Computed values

According to r2SCAN+U, RbBa2PuO6 (P21/c) has a depth of the other spin channel's band edge below the valence band maximum of 0.10 eV and an absolute difference between majority- and minority-spin CBM energies of 0.21 eV. According to r2SCAN, trigonal SrCmIO6 (P-31c, no. 163) has an average partial charge on strontium by Bader partitioning of 1.70 e, a mean net atomic charge of curium from Bader analysis of 2.17 e, an average partial charge on iodine by Bader partitioning of 3.64 e and an average partial charge on oxygen by Bader partitioning of -1.25 e. At the r2SCAN level, trigonal SrMgCu2Si2 (P-3m1, no. 164) shows a hyperbolic bandwidth of 0.00 eV and a mean imaginary part of the interband dielectric function from 800 to 2500 nm of 16. At the r2SCAN+rVV10 level, trigonal Cs2GdYS4 (P-3m1, no. 164) shows a V_zz at the Cs nucleus of -17.8 ×10²¹ V/m², a cesium electric field gradient (EFG) asymmetry parameter of 0.00, an absolute value of eQV_zz/h at the cesium nucleus of 1.48 MHz, a maximum cesium nuclear quadrupole resonance (NQR) frequency of 0.317 MHz, a V_zz at the Gd nucleus of 4.91 ×10²¹ V/m² and a gadolinium electric field gradient (EFG) asymmetry parameter of 0.01. At the r2SCAN level, RbBrO3 (R3m) shows an average partial charge on rubidium by Bader partitioning of 0.89 e, an average partial charge on bromine by Bader partitioning of 2.11 e and an average partial charge on oxygen by Bader partitioning of -1.00 e. At the HSE06 level, tetragonal BaAuF4 (I4/mcm, no. 140) shows a largest absolute integrated magnetization in any Au atomic sphere of 0.61 Bohr magnetons. At the r2SCAN level, TaNbS (P4/nmm) shows a Fermi-level density of states of 0.64 per eV per atom. According to r2SCAN+rVV10, monoclinic MnTe3 (P2_1/c, no. 14) has a formation enthalpy of -0.25 eV atom⁻¹. According to r2SCAN+rVV10, monoclinic Rb3Ac2USe6 (C2/m, no. 12) has a formation enthalpy of -1.93 eV atom⁻¹. According to r2SCAN, monoclinic Pr2SiO4Te has an average partial charge on praseodymium by Bader partitioning of 2.17 e, an average partial charge on silicon by Bader partitioning of 3.30 e, an average partial charge on oxygen by Bader partitioning of -1.60 e and an average partial charge on tellurium by Bader partitioning of -1.24 e. According to r2SCAN, hexagonal LaNi4B (P6/mmm, no. 191) has an incompressibility of 155 GPa. According to r2SCAN+rVV10, monoclinic HfTaSe4 (C2/m, no. 12) has a real part of the dielectric function at 633 nm of 3.1 and an imaginary relative permittivity (2nk) at 633 nm of 11.